## K6Br5 (C2/m)
r²SCAN+rVV10 results
mean Bader basin volume (K): 24.4 Å³
mean Bader basin volume (Br): 49.2 Å³

## Sc2VRu3 (Cmmm, no. 65)
r²SCAN results
mean Bader basin volume (Sc): 9.7 Å³
mean Bader basin volume (V): 10.0 Å³
mean Bader basin volume (Ru): 20.7 Å³

## La3NiAg (C2/m, no. 12)
r²SCAN results
mean Bader basin volume (La): 29.6 Å³
mean Bader basin volume (Ni): 21.2 Å³
mean Bader basin volume (Ag): 32.5 Å³

## Sc8C3P2 (C2/m, no. 12)
r²SCAN results
mean Bader basin volume (Sc): 13.4 Å³
mean Bader basin volume (C): 20.6 Å³
mean Bader basin volume (P): 36.7 Å³

## Zr2TiAg (P4/mmm, no. 123)
r²SCAN results
mean Bader basin volume (Zr): 20.7 Å³
mean Bader basin volume (Ti): 15.8 Å³
mean Bader basin volume (Ag): 23.2 Å³

## RbCd4As3 (R-3m, no. 166)
r²SCAN+rVV10 results
mean Bader basin volume (Rb): 28.2 Å³
mean Bader basin volume (Cd): 22.8 Å³
mean Bader basin volume (As): 31.5 Å³

## Eu8In3 (P-1, no. 2)
r²SCAN results
mean Bader basin volume (Eu): 28.3 Å³
mean Bader basin volume (In): 53.4 Å³

## Y3MnRh8 (R3m, no. 160)
r²SCAN results
mean Bader basin volume (Y): 14.3 Å³
mean Bader basin volume (Mn): 13.8 Å³
mean Bader basin volume (Rh): 18.5 Å³